Relaxed structures from a DFT study of these cases:
- HfCl4 adsorbed on a full inhibitor layer of FC6H4NH2 (bound by FC6H4NH2 + OH* → C6H5NF* + H2O; 3.3 per nm²) on amorphous HfO2 with 6.7 OH per nm²
- the reaction O-H* + HfCl4 → O-HfCl3* + HCl at a full inhibitor layer of FC6H4NH2 (bound by FC6H4NH2 + OH* → C6H5NF* + H2O; 3.3 per nm²) on amorphous HfO2 with 6.7 OH per nm²
- the reaction [C6H5FN]* + HfCl4 → Cl* + [C6H5FN]HfCl3 at a full inhibitor layer of FC6H4NH2 (bound by FC6H4NH2 + OH* → C6H5NF* + H2O; 3.3 per nm²) on amorphous HfO2 with 6.7 OH per nm²
- the reaction HfCl4 → HfCl3* + Cl* at a full inhibitor layer of FC6H4NH2 (bound by FC6H4NH2 + OH* → C6H5NF* + H2O; 3.3 per nm²) on amorphous HfO2 with 6.7 OH per nm²
- HfCl4 adsorbed on a full inhibitor layer of FC6H4NH2 (bound by FC6H4NH2 + OH* → C6H5NF* + H2O; 3.3 per nm²), less one molecule per cell, on amorphous HfO2 with 6.7 OH per nm²
- the reaction HfCl4 → HfCl3* + Cl* at a full inhibitor layer of FC6H4NH2 (bound by FC6H4NH2 + OH* → C6H5NF* + H2O; 3.3 per nm²), less one molecule per cell, on amorphous HfO2 with 6.7 OH per nm²
- the reaction [C6H5FN]* + HfCl4 → Cl* + [C6H5FN]HfCl3 at a full inhibitor layer of FC6H4NH2 (bound by FC6H4NH2 + OH* → C6H5NF* + H2O; 3.3 per nm²), less one molecule per cell, on amorphous HfO2 with 6.7 OH per nm²
- the reaction O-H* + HfCl4 → O-HfCl3* + HCl at a full inhibitor layer of FC6H4NH2 (bound by FC6H4NH2 + OH* → C6H5NF* + H2O; 3.3 per nm²), less one molecule per cell, on amorphous HfO2 with 6.7 OH per nm²

They can include metastable forms and reference structures, such as a clean host or a free molecule. Learned potentials proposed many of the starting structures, and made any amorphous part.

A slab (C18Cl3F3H25Hf29N3O60), relaxed in r2SCAN+rVV10 with the first 49 atoms held:
141
Lattice="11.0452 0 0 -0.3012 10.8186 0 0 0 30" pbc="T T F"
H 3.936 6.808 6
O 4.147 7.473 6.655
H 0.503 1.544 7.021
H 2.618 3.776 7.005
O 1.034 0.885 7.479
O 1.971 3.436 7.627
H 6.892 8.544 7.691
O 1.544 9.102 7.87
O 9.528 8.735 8.066
Hf 3.057 7.979 8.209
H 4.377 10.627 8.22
O 2.018 6.307 8.3
O 4.565 9.685 8.312
O 6.901 8.257 8.61
Hf -0.088 9.996 8.559
O 10.165 4.413 8.75
Hf 2.333 1.742 8.914
O 4.261 1.958 8.916
Hf 1.026 4.792 8.981
H 6.879 6.044 8.958
O 9.872 0.572 9.287
O 6.962 5.309 9.578
O 7.571 2.533 9.751
Hf 8.725 8.243 9.782
O 1.72 0.124 9.932
Hf 5.617 9.168 10.042
O 1.548 3.061 10.13
Hf 8.717 4.309 10.109
O 3.958 7.954 10.117
Hf 5.618 2.347 10.356
O 9.403 6.454 10.389
O 10.53 9.066 10.431
O 5.564 0.263 10.567
Hf 8.797 1.012 10.78
O 7.66 9.826 10.836
O 0.983 5.385 10.872
O 5.046 4.194 10.951
O 6.887 7.56 10.973
O 9.74 2.813 11.216
Hf 6.206 5.764 11.69
O 1.466 8.172 11.661
Hf 0.733 10.249 11.7
Hf -0.152 6.857 11.828
Hf 0.517 3.438 11.92
O 7.726 4.499 11.956
O 4.279 2.079 12.061
O 6.846 1.814 12.203
Hf 3.387 7.977 12.179
O 5.192 9.052 12.168
O 9.956 0.184 12.264
O 0.984 1.493 12.35
O 4.179 6.143 12.344
Hf 5.153 0.318 12.643
O 10.281 5.045 12.617
O 2.784 10.207 12.575
Hf 4.043 3.968 12.825
O 9.399 8.115 12.827
Hf 7.378 8.68 12.756
O 2.046 4.052 13.169
O 6.788 6.855 13.458
O 6.715 10.457 13.477
Hf 7.42 3.176 13.589
O 5.799 4.35 13.621
O 0.427 9.9 13.729
O 0.42 6.857 13.904
Hf 10.747 1.06 13.991
O -0.056 3.14 14.222
O 3.033 8.121 14.233
O 8.826 1.771 14.322
O 4.497 0.08 14.571
O 3.823 2.742 14.594
Hf 10.29 5.127 14.602
Hf 2.253 10.106 14.742
Hf 10.139 8.611 14.77
O 8.297 4.706 14.875
O 7.849 8.698 14.934
O 1.566 1.194 15.033
O 6.467 1.885 14.992
Hf 7.822 0.187 15.142
Hf 1.889 3.279 15.095
O 3.32 5.252 15.131
Hf 7.48 6.601 15.337
Hf 1.929 6.846 15.336
O 9.546 10.515 15.353
O 9.53 6.813 15.573
O 0.864 5.026 15.819
O 1 8.623 15.842
Hf 4.71 1.587 15.931
O 5.955 6.007 16.452
O 3.085 10.79 16.677
Hf 4.307 5.052 16.801
N 6.408 0.008 16.865
H 5.51 10.003 16.91
O 2.982 3.17 16.969
H 6.43 3.416 16.966
O 5.481 3.284 17.073
O 3.065 6.808 17.14
H 2.804 0.025 17.441
H 8.269 1.841 17.402
Cl 0.234 2.377 17.748
N 7.774 7.489 17.717
H 2.967 7.46 17.842
H 7.162 8.299 17.773
H 8.866 9.922 17.944
C 6.896 0.331 18.144
H 7.322 6.749 18.247
C 9.066 7.801 18.232
C 9.526 9.114 18.231
C 7.885 1.318 18.279
C -0.211 9.412 18.592
H 0.153 10.431 18.558
H 9.561 5.748 18.677
C 9.909 6.776 18.653
Hf 2.307 3.058 18.826
N 3.636 4.815 19.013
C 0.167 7.064 19.026
C 0.608 8.369 18.96
H 2.966 5.565 19.171
F 1.925 8.62 19.238
H 5.365 9.753 19.222
C 6.145 10.505 19.304
H 0.819 6.277 19.379
C 8.418 1.64 19.52
H 9.209 2.373 19.616
Cl 3.362 1.186 19.715
H 5.715 3.209 19.68
C 4.796 5.159 19.765
C 5.821 4.237 20.005
H 4.154 7.194 20.066
C 4.956 6.477 20.215
C 6.956 0.017 20.552
C 7.937 0.988 20.64
Cl 1.024 4.021 20.604
C 6.983 4.632 20.657
H 7.774 3.924 20.868
C 6.116 6.878 20.864
C 7.119 5.947 21.066
H 6.246 7.893 21.216
H 6.296 10.358 21.455
F 8.248 6.327 21.686
F 8.434 1.313 21.849

A slab (C18Cl4F3H26Hf29N3O60), relaxed in r2SCAN+rVV10 with the first 49 atoms held:
143
Lattice="11.0452 0 0 -0.3012 10.8186 0 0 0 30" pbc="T T F"
H 3.936 6.808 6
O 4.147 7.473 6.655
H 0.503 1.544 7.021
H 2.618 3.776 7.005
O 1.034 0.885 7.479
O 1.971 3.436 7.627
H 6.892 8.544 7.691
O 1.544 9.102 7.87
O 9.528 8.735 8.066
Hf 3.057 7.979 8.209
H 4.377 10.627 8.22
O 2.018 6.307 8.3
O 4.565 9.685 8.312
O 6.901 8.257 8.61
Hf -0.088 9.996 8.559
O 10.165 4.413 8.75
Hf 2.333 1.742 8.914
O 4.261 1.958 8.916
Hf 1.026 4.792 8.981
H 6.879 6.044 8.958
O 9.872 0.572 9.287
O 6.962 5.309 9.578
O 7.571 2.533 9.751
Hf 8.725 8.243 9.782
O 1.72 0.124 9.932
Hf 5.617 9.168 10.042
O 1.548 3.061 10.13
Hf 8.717 4.309 10.109
O 3.958 7.954 10.117
Hf 5.618 2.347 10.356
O 9.403 6.454 10.389
O 10.53 9.066 10.431
O 5.564 0.263 10.567
Hf 8.797 1.012 10.78
O 7.66 9.826 10.836
O 0.983 5.385 10.872
O 5.046 4.194 10.951
O 6.887 7.56 10.973
O 9.74 2.813 11.216
Hf 6.206 5.764 11.69
O 1.466 8.172 11.661
Hf 0.733 10.249 11.7
Hf -0.152 6.857 11.828
Hf 0.517 3.438 11.92
O 7.726 4.499 11.956
O 4.279 2.079 12.061
O 6.846 1.814 12.203
Hf 3.387 7.977 12.179
O 5.192 9.052 12.168
O 10.022 0.199 12.22
O 1.061 1.511 12.424
O 4.204 6.149 12.369
O 10.252 5.043 12.586
O 2.812 10.172 12.572
Hf 5.146 0.318 12.677
Hf 4.033 3.935 12.826
O 9.404 8.148 12.786
Hf 7.369 8.669 12.754
O 2.058 4.169 13.132
O 6.829 6.836 13.444
O 6.697 10.444 13.507
Hf 7.447 3.174 13.577
O 5.776 4.301 13.686
O 0.464 9.962 13.725
O 0.403 6.859 13.863
Hf 10.738 1.098 13.985
O -0.013 3.17 14.149
O 8.833 1.769 14.2
O 3.029 8.11 14.261
O 4.406 0.16 14.614
O 3.718 2.712 14.592
Hf 10.232 5.134 14.568
Hf 10.142 8.625 14.722
Hf 2.28 10.007 14.693
O 8.26 4.74 14.87
O 7.886 8.693 14.916
O 6.534 1.877 15.045
Hf 1.901 3.422 15.082
Hf 7.85 0.182 15.154
O 1.393 1.195 15.342
O 3.22 5.258 15.305
O 9.554 10.515 15.293
H 5.564 3.999 15.434
Hf 7.512 6.674 15.372
Hf 1.837 6.827 15.366
O 9.571 6.854 15.542
O 0.778 5.054 15.793
O 0.963 8.635 15.771
Hf 4.824 1.665 16.043
H 5.42 9.781 16.128
O 5.798 6.68 16.338
O 5.345 3.777 16.372
N 5.967 10.508 16.589
O 2.717 10.782 16.805
Hf 4.396 5.512 16.915
O 2.507 2.811 17.039
Cl 10.205 2.273 17.158
O 2.79 6.947 17.225
Hf 1.265 1.058 17.462
H 9.634 4.786 17.498
H 3.183 10.295 17.5
N 7.969 6.801 17.836
H 2.88 3.168 17.865
C 6.271 10.087 17.901
H 2.465 7.385 18.016
H 4.771 8.551 17.969
H 7.58 7.713 18.083
H 8.153 0.715 18.176
H 7.279 6.146 18.216
C 9.963 5.474 18.266
Cl -0.076 9.918 18.282
Cl 4.925 1.722 18.476
H 6.59 4.027 18.468
C 5.535 9.079 18.532
C 9.193 6.588 18.566
C 7.279 10.728 18.628
H 0.676 4.325 18.762
N 4.189 5.103 18.941
C 0.081 5.204 18.97
H 3.314 5.28 19.425
C 6.471 4.428 19.47
C 9.575 7.429 19.602
Cl 1.668 1.823 19.68
H 8.969 8.29 19.849
C 5.226 4.942 19.867
C 5.773 8.734 19.858
C 0.449 6.079 19.975
C 7.524 10.401 19.954
H 8.481 3.908 20.074
C 10.741 7.184 20.315
H 5.216 7.945 20.349
C 7.525 4.322 20.372
H 8.597 0.088 20.52
C 6.759 9.414 20.551
F 1.602 5.841 20.653
H 0.014 7.838 21.116
C 5.066 5.316 21.21
H 4.104 5.691 21.544
C 7.333 4.729 21.677
F 7.002 9.085 21.832
C 6.113 5.215 22.114
F 8.354 4.632 22.552
H 5.991 5.509 23.148

A slab (C18F3H26Hf28N3O60), relaxed in r2SCAN+rVV10 with the first 49 atoms held:
138
Lattice="11.0452 0 0 -0.3012 10.8186 0 0 0 30" pbc="T T F"
H 3.936 6.808 6
O 4.147 7.473 6.655
H 0.503 1.544 7.021
H 2.618 3.776 7.005
O 1.034 0.885 7.479
O 1.971 3.436 7.627
H 6.892 8.544 7.691
O 1.544 9.102 7.87
O 9.528 8.735 8.066
Hf 3.057 7.979 8.209
H 4.377 10.627 8.22
O 2.018 6.307 8.3
O 4.565 9.685 8.312
O 6.901 8.257 8.61
Hf -0.088 9.996 8.559
O 10.165 4.413 8.75
Hf 2.333 1.742 8.914
O 4.261 1.958 8.916
Hf 1.026 4.792 8.981
H 6.879 6.044 8.958
O 9.872 0.572 9.287
O 6.962 5.309 9.578
O 7.571 2.533 9.751
Hf 8.725 8.243 9.782
O 1.72 0.124 9.932
Hf 5.617 9.168 10.042
O 1.548 3.061 10.13
Hf 8.717 4.309 10.109
O 3.958 7.954 10.117
Hf 5.618 2.347 10.356
O 9.403 6.454 10.389
O 10.53 9.066 10.431
O 5.564 0.263 10.567
Hf 8.797 1.012 10.78
O 7.66 9.826 10.836
O 0.983 5.385 10.872
O 5.046 4.194 10.951
O 6.887 7.56 10.973
O 9.74 2.813 11.216
Hf 6.206 5.764 11.69
O 1.466 8.172 11.661
Hf 0.733 10.249 11.7
Hf -0.152 6.857 11.828
Hf 0.517 3.438 11.92
O 7.726 4.499 11.956
O 4.279 2.079 12.061
O 6.846 1.814 12.203
Hf 3.387 7.977 12.179
O 5.192 9.052 12.168
O 9.968 0.187 12.258
O 4.181 6.146 12.349
O 1 1.497 12.366
O 10.272 5.046 12.608
O 2.783 10.204 12.586
Hf 5.15 0.321 12.656
Hf 4.047 3.967 12.815
O 9.402 8.119 12.829
Hf 7.378 8.681 12.754
O 2.048 4.09 13.149
O 6.787 6.854 13.454
O 6.72 10.461 13.464
Hf 7.413 3.171 13.586
O 5.797 4.357 13.617
O 0.431 9.908 13.735
O 0.424 6.843 13.914
Hf 10.746 1.061 13.995
O -0.055 3.145 14.201
O 3.012 8.109 14.244
O 8.825 1.771 14.335
O 3.803 2.725 14.547
O 4.487 0.063 14.59
Hf 10.272 5.134 14.593
Hf 10.146 8.611 14.77
Hf 2.247 10.092 14.76
O 6.445 1.867 14.944
O 8.282 4.698 14.896
O 7.826 8.707 14.934
Hf 7.807 0.186 15.141
O 1.516 1.211 15.097
Hf 1.896 3.309 15.057
O 3.274 5.202 15.217
Hf 7.459 6.614 15.337
Hf 1.94 6.821 15.367
O 9.537 10.507 15.358
O 9.512 6.817 15.556
O 0.815 4.986 15.844
Hf 4.68 1.607 15.929
O 0.984 8.619 15.852
O 5.956 6.067 16.492
H 6.47 3.489 16.666
O 3.068 10.817 16.708
N 6.408 0.087 16.902
O 3.047 3.023 16.901
O 5.56 3.329 16.938
Hf 4.334 5.054 16.907
H 8.235 2.019 17.05
O 3.085 6.848 17.142
H 5.535 10.082 17.074
H 2.718 0.155 17.4
N 7.84 7.549 17.71
H 2.718 2.843 17.792
H 7.285 8.397 17.761
H 2.977 7.465 17.872
C 8.073 1.481 17.985
C 7.102 0.465 18.063
H 7.331 6.825 18.208
C 9.149 7.764 18.23
H 9.017 9.911 18.232
H 9.602 5.663 18.289
C 9.647 9.05 18.416
C 9.974 6.666 18.466
C -0.089 9.247 18.841
C 0.24 6.849 18.871
H 9.591 2.611 19.027
N 3.885 4.897 19.013
H 0.904 6.006 19.005
C 0.702 8.14 19.049
H 0.306 10.243 19
C 8.834 1.839 19.091
H 5.183 2.566 19.179
H 3.345 5.691 19.342
C 6.606 10.661 19.305
F 2.007 8.317 19.404
H 5.86 9.876 19.391
C 4.211 2.562 19.656
C 3.468 3.762 19.698
H 4.295 0.468 20.16
C 3.718 1.383 20.205
C 8.61 1.194 20.293
C 7.651 0.205 20.419
C 2.247 3.723 20.405
H 1.669 4.636 20.508
C 2.487 1.388 20.834
C 1.753 2.553 20.966
F 2 0.235 21.35
F 9.343 1.541 21.369
H 7.199 10.542 21.376
H 0.807 2.536 21.493

A slab (C18Cl4F3H26Hf29N3O60), relaxed in r2SCAN+rVV10 with the first 49 atoms held:
143
Lattice="11.0452 0 0 -0.3012 10.8186 0 0 0 30" pbc="T T F"
H 3.936 6.808 6
O 4.147 7.473 6.655
H 0.503 1.544 7.021
H 2.618 3.776 7.005
O 1.034 0.885 7.479
O 1.971 3.436 7.627
H 6.892 8.544 7.691
O 1.544 9.102 7.87
O 9.528 8.735 8.066
Hf 3.057 7.979 8.209
H 4.377 10.627 8.22
O 2.018 6.307 8.3
O 4.565 9.685 8.312
O 6.901 8.257 8.61
Hf -0.088 9.996 8.559
O 10.165 4.413 8.75
Hf 2.333 1.742 8.914
O 4.261 1.958 8.916
Hf 1.026 4.792 8.981
H 6.879 6.044 8.958
O 9.872 0.572 9.287
O 6.962 5.309 9.578
O 7.571 2.533 9.751
Hf 8.725 8.243 9.782
O 1.72 0.124 9.932
Hf 5.617 9.168 10.042
O 1.548 3.061 10.13
Hf 8.717 4.309 10.109
O 3.958 7.954 10.117
Hf 5.618 2.347 10.356
O 9.403 6.454 10.389
O 10.53 9.066 10.431
O 5.564 0.263 10.567
Hf 8.797 1.012 10.78
O 7.66 9.826 10.836
O 0.983 5.385 10.872
O 5.046 4.194 10.951
O 6.887 7.56 10.973
O 9.74 2.813 11.216
Hf 6.206 5.764 11.69
O 1.466 8.172 11.661
Hf 0.733 10.249 11.7
Hf -0.152 6.857 11.828
Hf 0.517 3.438 11.92
O 7.726 4.499 11.956
O 4.279 2.079 12.061
O 6.846 1.814 12.203
Hf 3.387 7.977 12.179
O 5.192 9.052 12.168
O 9.961 0.177 12.263
O 4.18 6.144 12.34
O 0.991 1.491 12.362
O 10.285 5.05 12.612
O 2.784 10.199 12.586
Hf 5.158 0.319 12.652
Hf 7.385 8.694 12.744
Hf 4.048 3.973 12.821
O 9.411 8.11 12.826
O 2.051 4.043 13.142
O 6.798 6.867 13.435
O 6.713 10.458 13.471
Hf 7.412 3.172 13.588
O 5.802 4.353 13.607
O 0.436 9.905 13.741
O 0.419 6.859 13.927
Hf 10.752 1.058 13.994
O -0.067 3.145 14.208
O 8.828 1.762 14.316
O 3.007 8.108 14.261
O 4.499 0.052 14.578
O 3.829 2.762 14.637
Hf 10.28 5.142 14.597
Hf 10.143 8.607 14.768
Hf 2.257 10.089 14.768
O 6.443 1.855 14.942
O 8.303 4.703 14.86
O 7.862 8.721 14.904
Hf 7.833 0.187 15.141
O 1.528 1.218 15.089
Hf 1.877 3.301 15.065
O 3.273 5.244 15.095
Hf 7.477 6.598 15.302
Hf 1.912 6.835 15.393
O 9.557 10.515 15.376
O 9.527 6.825 15.608
O 0.825 4.995 15.827
Hf 4.715 1.567 15.938
O 0.994 8.632 15.876
O 5.884 5.932 16.22
H 8.308 2.251 16.669
O 3.107 10.815 16.695
Hf 4.305 5.003 16.753
N 6.609 0.191 17.01
O 2.902 3.198 16.969
O 5.413 3.219 17.11
O 2.974 6.591 17.237
H 6.364 3.303 17.251
H 7.193 8.606 17.307
H 5.783 10.233 17.406
H 2.836 0.04 17.47
N 7.433 7.645 17.536
H 9.445 9.409 17.64
C 8.104 1.99 17.706
H 2.453 3.037 17.812
C 7.24 0.929 18.038
H 3.081 7.208 17.977
H 6.615 7.208 17.958
H 9.316 3.628 18.425
C 8.537 7.624 18.444
C 9.523 8.603 18.366
C 8.677 2.792 18.689
H 0.183 2.097 19.142
F 2.004 0.26 19.205
Cl 5.189 5.433 19.198
C 10.602 8.577 19.237
H 0.331 9.329 19.199
C 7.016 0.671 19.398
C 8.633 6.608 19.39
H 7.854 5.858 19.464
Cl 4.05 8.566 19.53
C 1.121 2.416 19.58
C 2.171 1.524 19.689
H 6.073 10.662 19.683
C 8.402 2.521 20.014
C 1.304 3.713 20.05
H 0.497 4.432 19.957
C 10.657 7.573 20.183
H 4.169 1.128 20.343
C 3.381 1.866 20.26
C 9.698 6.584 20.281
C 7.589 1.463 20.384
C 2.518 4.108 20.634
C 3.544 3.156 20.742
F 8.947 3.304 20.968
N 2.702 5.412 21.085
H 9.757 5.831 21.056
F 0.64 7.574 21.066
H 4.477 3.433 21.218
Hf 4.192 6.782 21.178
H 1.81 5.863 21.276
H 7.408 1.267 21.433
Cl 6.161 6.115 22.261
Cl 3.282 8.098 22.882

A slab (C12ClF2H21Hf28N2O60), relaxed in r2SCAN+rVV10 with the first 49 atoms held:
126
Lattice="11.0452 0 0 -0.3012 10.8186 0 0 0 30" pbc="T T F"
H 3.936 6.808 6
O 4.147 7.473 6.655
H 0.503 1.544 7.021
H 2.618 3.776 7.005
O 1.034 0.885 7.479
O 1.971 3.436 7.627
H 6.892 8.544 7.691
O 1.544 9.102 7.87
O 9.528 8.735 8.066
Hf 3.057 7.979 8.209
H 4.377 10.627 8.22
O 2.018 6.307 8.3
O 4.565 9.685 8.312
O 6.901 8.257 8.61
Hf -0.088 9.996 8.559
O 10.165 4.413 8.75
Hf 2.333 1.742 8.914
O 4.261 1.958 8.916
Hf 1.026 4.792 8.981
H 6.879 6.044 8.958
O 9.872 0.572 9.287
O 6.962 5.309 9.578
O 7.571 2.533 9.751
Hf 8.725 8.243 9.782
O 1.72 0.124 9.932
Hf 5.617 9.168 10.042
O 1.548 3.061 10.13
Hf 8.717 4.309 10.109
O 3.958 7.954 10.117
Hf 5.618 2.347 10.356
O 9.403 6.454 10.389
O 10.53 9.066 10.431
O 5.564 0.263 10.567
Hf 8.797 1.012 10.78
O 7.66 9.826 10.836
O 0.983 5.385 10.872
O 5.046 4.194 10.951
O 6.887 7.56 10.973
O 9.74 2.813 11.216
Hf 6.206 5.764 11.69
O 1.466 8.172 11.661
Hf 0.733 10.249 11.7
Hf -0.152 6.857 11.828
Hf 0.517 3.438 11.92
O 7.726 4.499 11.956
O 4.279 2.079 12.061
O 6.846 1.814 12.203
Hf 3.387 7.977 12.179
O 5.192 9.052 12.168
O 9.966 0.187 12.257
O 4.181 6.145 12.349
O 0.998 1.496 12.367
O 10.272 5.046 12.606
O 2.783 10.203 12.585
Hf 5.156 0.322 12.656
Hf 4.048 3.967 12.821
O 9.403 8.12 12.831
Hf 7.381 8.681 12.752
O 2.048 4.079 13.15
O 6.795 6.852 13.446
O 6.726 10.459 13.466
Hf 7.416 3.169 13.588
O 5.8 4.352 13.619
O 0.432 9.911 13.734
O 0.426 6.842 13.91
Hf 10.742 1.062 13.995
O -0.058 3.146 14.199
O 3.018 8.113 14.246
O 8.823 1.768 14.339
O 4.488 0.065 14.584
O 3.801 2.727 14.571
Hf 10.278 5.134 14.59
Hf 10.148 8.612 14.773
Hf 2.251 10.091 14.75
O 6.447 1.864 14.947
O 8.29 4.697 14.887
O 7.827 8.699 14.943
Hf 7.806 0.18 15.148
O 1.506 1.217 15.105
Hf 1.891 3.305 15.06
O 3.29 5.212 15.18
Hf 7.471 6.606 15.324
Hf 1.936 6.825 15.364
O 9.538 10.506 15.357
O 9.522 6.817 15.559
O 0.825 4.985 15.836
O 0.985 8.622 15.843
Hf 4.691 1.601 15.937
O 5.927 6.052 16.418
O 3.355 0.011 16.698
H 6.461 3.451 16.743
N 6.367 0.061 16.873
O 3.023 3.076 16.943
Hf 4.331 5.067 16.869
O 5.535 3.307 16.963
H 5.492 10.051 17.015
H 8.233 1.947 17.085
O 3.041 6.795 17.143
H 2.676 0.159 17.363
N 7.817 7.372 17.742
H 2.684 2.981 17.839
H 7.203 8.175 17.854
C 7.071 0.382 18.046
C 8.069 1.372 17.998
H 2.932 7.252 17.983
H 8.929 9.783 18.084
H 7.366 6.6 18.224
C 9.119 7.648 18.252
C 9.582 8.956 18.331
H 9.615 5.571 18.497
C 9.97 6.594 18.576
C -0.158 9.217 18.727
H 0.212 10.233 18.784
C 0.232 6.841 18.967
C 0.663 8.153 19.024
C 8.851 1.661 19.109
H 9.626 2.416 19.072
H 0.918 6.037 19.204
Cl 4.112 5.038 19.32
H 5.772 9.793 19.332
C 6.556 10.541 19.265
F 1.961 8.397 19.351
C 8.621 0.97 20.284
C 7.626 0.013 20.382
H 7.165 10.321 21.322
F 9.381 1.242 21.362
